Calculated properties

| formula | case | functional | remark | result |
|---|---|---|---|---|
| unpassivated Si₀.₅Ge₀.₅(100), p(2×2) buckled-dimer reconstruction | etch step SF6(g) → 2 F (each on 1 Si) + SF4 (on 1 Ge), where the SF4 is held only through its F, with no bond from its S to the surface (SF6 breaking its S-F bond), A_cell = 1.22 nm² | HSE06-D3(BJ)//r2SCAN+rVV10 | its k-points omit Γ, so the gap may be too wide; one random arrangement of the alloy | theoretical E_gap (thin slab, incl. surface states, before reaction) 0.92 eV; slab HOMO energy vs. vacuum before the reaction step -5.43 eV; E_LUMO − E_vac of the slab before reaction -4.51 eV; theoretical electronic gap of the thin slab model at the TS geometry, counting surface states 0.64 eV; theoretical band gap of the thin slab with adsorbed products, including surface states 0.71 eV |
| SiO₂(101) (α-cristobalite, 4.9 single silanols/nm²) | reaction O-H* + SnI4 → O-SnI3* + HI (first ligand exchange), A_cell = 1.63 nm² | r2SCAN+rVV10 | - | theoretical energy gap of the unreacted thin slab including surface states 6.71 eV; theoretical E_gap (thin slab, incl. surface states, after reaction, any gas product removed) 3.07 eV |
| β-Si3N4(10-10) with 4.5 NH2 and 4.5 NH per nm² | etch step (*N)3Si(NH2) + HF(g) → (*N)2SiF(NH2) + *NH (HF breaking the Si-N back bond), 1.32 nm² cell | HSE06-D3(BJ)//r2SCAN+rVV10 | - | theoretical E_gap (thin slab, incl. surface states, before reaction) 4.67 eV; slab HOMO energy vs. vacuum before the reaction step -5.52 eV; E_LUMO − E_vac of the slab before reaction -0.85 eV; theoretical electronic gap of the thin slab model at the TS geometry, counting surface states 4.82 eV; theoretical band gap of the thin slab with adsorbed products, including surface states 4.84 eV |
| H/Si(110) at a coverage of one H on every top-layer Si atom | etch step (*Si)Si(OH)3 + H2O(g) + NH3(g) → *SiH + NH3(g) + Si(OH)4(g) (H2O breaking the last Si-Si back bond, with NH3 as the proton's relay; once the site has reacted with 2 H2O), A_cell = 1.25 nm² | HSE06-D3(BJ)//r2SCAN+rVV10 | its k-points omit Γ, so the gap may be too wide; may include the relief of strain in an etched pit | theoretical gap between the highest occupied and lowest unoccupied levels of the thin slab, surface states included, after the step and loss of any gaseous product 2.55 eV; position of the slab's highest occupied electronic level after the step and loss of any gaseous product (vacuum level set to zero) -5.59 eV; vacuum-aligned lowest unoccupied level of the product slab, free of gaseous products -3.03 eV |
| amorphous Al₂O₃ with 7.2 × 10¹⁴ F atoms/cm² | etch step *AlF + *O + HF(g) + H2O(g) → *AlF-F + *O-H + H2O(g) (HF splitting its H-F bond over AlF and O, with H2O as the proton's relay), one Al at the site, pre-reaction Al–F 1.78 Å, Al–O 1.80/1.88/1.88/1.88 Å, 1.11 nm² supercell | HSE06-D3(BJ)//r2SCAN+rVV10 | one patch of a glass that a learned potential made; one site of one small amorphous model; the saddle covers only a later part of the step; the surface is metastable, as it has a lower form | theoretical electronic gap of the thin slab model at the TS geometry, counting surface states 5.68 eV |
| hydroxylated monoclinic HfO₂(1̄11) surface bearing 2.3 terminal OH and 2.3 bridging OH per nm² | reaction O-H* + TiI4 → O-TiI3* + HI (first ligand exchange), A_cell = 1.31 nm² | HSE06-D3(BJ)//r2SCAN+rVV10 | - | theoretical energy gap of the unreacted thin slab including surface states 5.93 eV; slab HOMO energy vs. vacuum before reaction -7.75 eV; vacuum-referenced LUMO level of the slab prior to the reaction -1.82 eV; theoretical E_gap (thin slab, incl. surface states, after reaction, any gas product removed) 2.36 eV; top of the slab's occupied states referenced to vacuum after the step once any gaseous product has left -6.76 eV; vacuum-aligned lowest empty level of the slab after reaction and purge of any gaseous product -4.40 eV |
| AlN(101̄0) with each surface Al terminated by one F and each surface N by one H | etch step *Al + *NH2 + HCl(g) → *Al-Cl + NH3(g) (HCl turning NH2 into NH3; once the site has reacted with 1 HCl), A_cell = 0.93 nm² | HSE06-D3(BJ)//r2SCAN+rVV10 | includes the relief of any strain from the step before | theoretical gap between the highest occupied and lowest unoccupied levels of the thin slab, surface states included, after the step and loss of any gaseous product 5.86 eV; position of the slab's highest occupied electronic level after the step and loss of any gaseous product (vacuum level set to zero) -9.09 eV; vacuum-aligned lowest unoccupied level of the product slab, free of gaseous products -3.24 eV |